Computed values

| Compound | Space group | Method | Result |
|---|---|---|---|
| Ta5Nb2W | Pbam | DFT (r2SCAN) | g(EF) 0.97 per eV per atom |
| Rb2MnI4 | P2_1/m, No. 11 | r2SCAN+U+rVV10 | mean atomic volume 43.6 Å³ per atom |
| LuCuSeS | P3m1 | DFT (r2SCAN) | calculated band-gap energy 1.53 eV |
| RhIr | R-3m, No. 166 | DFT (r2SCAN) | plasma frequency 9.76 eV; RMS Fermi velocity 6.95 ×10⁵ m/s; figure of merit ρ0λ 3.72 ×10⁻¹⁶ Ω m²; min. plasma freq. 9.43 eV; largest principal plasma frequency 9.93 eV; ρ × λ (best axis) 3.59 ×10⁻¹⁶ Ω m² |
| C12H16CoN2O8 | Imm2, No. 44 | r2SCAN+rVV10 | C11 68.3 GPa; C12 13.8 GPa; C13 24.4 GPa; C22 42.0 GPa; C23 26.2 GPa; C33 107 GPa |
| Mg3Au2In3 | P-62m, No. 189 | DFT (r2SCAN) | unscreened free-carrier plasma energy ħω_p 7.01 eV; lowest principal unscreened plasma frequency 6.76 eV; lowest-energy plasmon 10.66 eV; Q_LSP (−ε′/ε″) at 633 nm 1.8; solar absorptance αs (opaque) 16 %; visible light transmittance of a 10 nm film 18 % |
| LiPa2TaO8 | Cmmm, No. 65 | DFT (r2SCAN) | conduction-band effective mass 5.50 mₑ |
| C6H3ClF5N | P-1 | r2SCAN+rVV10 | C 2p orbital occupancy per atom 2.3; mean energy of the filled carbon 2p states measured from the valence band edge -5.82 eV; H 1s orbital occupancy per atom 0.5; mean energy of the filled hydrogen 1s states measured from the valence band edge -7.15 eV; N 2p orbital occupancy per atom 3.9; mean energy of the filled nitrogen 2p states measured from the valence band edge -7.45 eV |
| KAgCoCl5 | C2/c | r2SCAN+U+rVV10 | net magnetic moment μ 0.00 μB/atom |
| BaSrCaSeO6 | F-43m, No. 216 | DFT (r2SCAN) | incompressibility 127 GPa |
| Ba3Pd4Ag2 | C2/m, No. 12 | DFT (r2SCAN) | ε1 at 633 nm 3.1; imaginary permittivity ε″ at 633 nm 12 |
| Ca3Pt2Ge3 | Cmcm, No. 63 | DFT (r2SCAN) | formation energy from the elements -0.92 eV per atom |
| Li2AgAuI4 | I-42m, No. 121 | r2SCAN+rVV10 shifted to the HSE06 gap | long-wavelength refractive index 2.07; ε∞ 4.29; n at 589 nm 2.17; Δn (long-wavelength limit) 0.019; birefringence Δn at 589 nm 0.030; Abbe coefficient 13 |
| RhPtBi6 | C2/m, No. 12 | r2SCAN+rVV10 | avg. Bader charge (Rh) -0.57 e; avg. Bader charge (Pt) -0.85 e; avg. Bader charge (Bi) 0.24 e |
| Sr4OF6 | P4_2/nmc, No. 137 | DFT (r2SCAN) | O 2p orbital occupancy per atom 5.4; mean energy of the filled oxygen 2p states measured from the valence band edge -0.06 eV; F 2p orbital occupancy per atom 5.8; mean energy of the filled fluorine 2p states measured from the valence band edge -3.42 eV |
| Y2Ge2O7 | P-1, No. 2 | DFT (r2SCAN) | effective electron mass at 15° to the a direction 0.46 mₑ; electron effective mass at 9° from c* 0.50 mₑ; electron effective mass at 13° from the normal to the ac plane 0.54 mₑ |